## cubic ZnCr₂O₄ (zinc chromite) in Fd3̄m
Meep, on r2SCAN with the gap of HSE06 results
ER of the wire-grid polarizer (WGP) at 365 nm: 0.0 dB
optical transmission through the wire-grid polarizer (WGP) at 365 nm: 96 %

## trigonal Bi2 Ca1 Mn2 in P3̄m1, gap: own, wavelength: 365, period: 100, width: 30, height: 150
Meep, on r2SCAN results
ER of the wire-grid polarizer (WGP) at 365 nm: 31.7 dB
optical transmission through the wire-grid polarizer (WGP) at 365 nm: 65 %

## Hf2Te3 in R-3
Meep, on r2SCAN results
ER of the wire-grid polarizer (WGP) at 365 nm: 21.4 dB
optical transmission through the wire-grid polarizer (WGP) at 365 nm: 68 %

## Li9SrAl3 in C2/m
Meep, on r2SCAN results
ER of the wire-grid polarizer (WGP) at 365 nm: 17.3 dB
optical transmission through the wire-grid polarizer (WGP) at 365 nm: 62 %

## orthorhombic Ca1 Ge1 Pd1 in Imm2
Meep, on r2SCAN results
ER of the wire-grid polarizer (WGP) at 365 nm: 21.7 dB
optical transmission through the wire-grid polarizer (WGP) at 365 nm: 64 %

## Y5Al in C2/m, gap: HSE06, wavelength: 365, period: 100, width: 30, height: 150
Meep, on r2SCAN+rVV10 results
ER of the wire-grid polarizer (WGP) at 365 nm: 23.0 dB
optical transmission through the wire-grid polarizer (WGP) at 365 nm: 66 %

## HfNbC2 in I41/amd
Meep, on r2SCAN results
ER of the wire-grid polarizer (WGP) at 365 nm: 32.6 dB
optical transmission through the wire-grid polarizer (WGP) at 365 nm: 64 %

## tetragonal As4 Be1 Cd1 Sn2 in I4̄
Meep, on r2SCAN+rVV10 with the gap of HSE06 results
ER of the wire-grid polarizer (WGP) at 365 nm: 28.7 dB
optical transmission through the wire-grid polarizer (WGP) at 365 nm: 64 %

## hexagonal B4 Sc1 Y1 in P6/mmm
Meep, on r2SCAN results
ER of the wire-grid polarizer (WGP) at 365 nm: 22.6 dB
optical transmission through the wire-grid polarizer (WGP) at 365 nm: 66 %

## Mg3Ni2O4(O2) in C2/m
Meep, on r2SCAN with the gap of HSE06 results
ER of the wire-grid polarizer (WGP) at 365 nm: 0.0 dB
optical transmission through the wire-grid polarizer (WGP) at 365 nm: 96 %

## orthorhombic Ag1 Ca3 Zn1 in Pmc2₁
Meep, on r2SCAN results
ER of the wire-grid polarizer (WGP) at 365 nm: 6.8 dB
optical transmission through the wire-grid polarizer (WGP) at 365 nm: 48 %

## hexagonal C1 Mn2 Zn1 in P6₃/mmc
Meep, on r2SCAN results
ER of the wire-grid polarizer (WGP) at 365 nm: 25.4 dB
optical transmission through the wire-grid polarizer (WGP) at 365 nm: 65 %

## orthorhombic Sb5 Se1 in Imm2
Meep, on r2SCAN+rVV10 results
ER of the wire-grid polarizer (WGP) at 365 nm: 23.5 dB
optical transmission through the wire-grid polarizer (WGP) at 365 nm: 74 %

## tetragonal Au1 Cu2 Sb8 Y4 in P4̄m2
Meep, on r2SCAN+rVV10 results
ER of the wire-grid polarizer (WGP) at 365 nm: 31.3 dB
optical transmission through the wire-grid polarizer (WGP) at 365 nm: 66 %

## C40 vanadium disilicide in P6₄22, gap: HSE06, wavelength: 365, period: 100, width: 30, height: 150
an index that was given by hand results
remark: with an index that was given by hand
ER of the wire-grid polarizer (WGP) at 365 nm: 30.4 dB
optical transmission through the wire-grid polarizer (WGP) at 365 nm: 67 %
film refractive index at 365 nm: 2.29
imaginary part of the film's refractive index at 365 nm: 3.04

## hexagonal N1 Re2 in P6₃/mmc, gap: HSE06, wavelength: 365, period: 100, width: 30, height: 110
Meep, on r2SCAN results
ER of the wire-grid polarizer (WGP) at 365 nm: 36.7 dB
optical transmission through the wire-grid polarizer (WGP) at 365 nm: 69 %

## tetragonal Au6 In1 Li2 in P4₂/mnm
Meep, on r2SCAN results
ER of the wire-grid polarizer (WGP) at 365 nm: 18.6 dB
optical transmission through the wire-grid polarizer (WGP) at 365 nm: 63 %

## B2 IrAl in Pm3̄m
Meep, on r2SCAN results
ER of the wire-grid polarizer (WGP) at 365 nm: 26.6 dB
optical transmission through the wire-grid polarizer (WGP) at 365 nm: 66 %

## orthorhombic Ba4 Bi3 O11 in Amm2
Meep, on r2SCAN results
ER of the wire-grid polarizer (WGP) at 365 nm: 5.5 dB
optical transmission through the wire-grid polarizer (WGP) at 365 nm: 80 %

## Ruddlesden-Popper Sr₃Mo₂O₇
Meep, on r2SCAN results
ER of the wire-grid polarizer (WGP) at 365 nm: 1.2 dB
optical transmission through the wire-grid polarizer (WGP) at 365 nm: 91 %

## monoclinic Co1 Ge3 Sc3 in C2/m
Meep, on r2SCAN results
ER of the wire-grid polarizer (WGP) at 365 nm: 28.6 dB
optical transmission through the wire-grid polarizer (WGP) at 365 nm: 65 %

## trigonal Co6 Ga5 In1 in P3̄m1, gap: HSE06, wavelength: 365, period: 100, width: 30, height: 150
Meep, on r2SCAN results
ER of the wire-grid polarizer (WGP) at 365 nm: 18.4 dB
optical transmission through the wire-grid polarizer (WGP) at 365 nm: 68 %

## TiW7 in P4/mmm
Meep, on r2SCAN results
ER of the wire-grid polarizer (WGP) at 365 nm: 38.2 dB
optical transmission through the wire-grid polarizer (WGP) at 365 nm: 64 %

## GeSe2 in P-3m1
Meep, on r2SCAN results
ER of the wire-grid polarizer (WGP) at 365 nm: 26.2 dB
optical transmission through the wire-grid polarizer (WGP) at 365 nm: 67 %

## Mg3Zn2Ga3 in Pmmm
Meep, on r2SCAN results
ER of the wire-grid polarizer (WGP) at 365 nm: 28.0 dB
optical transmission through the wire-grid polarizer (WGP) at 365 nm: 83 %

## triclinic B2 Ga1 Mn1 O6 in P1̄
Meep, on r2SCAN+U with the gap of HSE06 results
ER of the wire-grid polarizer (WGP) at 365 nm: 0.4 dB
optical transmission through the wire-grid polarizer (WGP) at 365 nm: 95 %

## orthorhombic Ba1 Ni5 Sb3 in Cmcm
Meep, on r2SCAN results
ER of the wire-grid polarizer (WGP) at 365 nm: 15.9 dB
optical transmission through the wire-grid polarizer (WGP) at 365 nm: 66 %

## orthorhombic Er2 In2 Ni1 Sn4 in Cmmm
Meep, on r2SCAN+rVV10 results
ER of the wire-grid polarizer (WGP) at 365 nm: 30.7 dB
optical transmission through the wire-grid polarizer (WGP) at 365 nm: 68 %

## tetragonal Ru2 Si2 Sm1 in I4/mmm
Meep, on r2SCAN results
ER of the wire-grid polarizer (WGP) at 365 nm: 21.0 dB
optical transmission through the wire-grid polarizer (WGP) at 365 nm: 66 %

## HfNbB2 in Amm2, gap: HSE06, wavelength: 365, period: 100, width: 30, height: 150
an index that was given by hand results
remark: with an index that was given by hand
ER of the wire-grid polarizer (WGP) at 365 nm: 31.5 dB
optical transmission through the wire-grid polarizer (WGP) at 365 nm: 66 %
film refractive index at 365 nm: 2.60
imaginary part of the film's refractive index at 365 nm: 2.79

## KB6 in Pm-3m
Meep, on r2SCAN results
ER of the wire-grid polarizer (WGP) at 365 nm: 8.6 dB
optical transmission through the wire-grid polarizer (WGP) at 365 nm: 77 %

## triclinic Mo16 O44 Y1 in P1
Meep, on r2SCAN+U with the gap of HSE06 results
ER of the wire-grid polarizer (WGP) at 365 nm: 2.9 dB
optical transmission through the wire-grid polarizer (WGP) at 365 nm: 87 %